Simulation summary

HSE06 hybrid DFT run on CuBO2 (space group I-42d) finished: theoretical minimum direct band gap = 3.10 eV
r2SCAN, averaged at 300 K run on SmCrS3 (space group Pnma) finished: direction-averaged hole mass = 0.57 m_e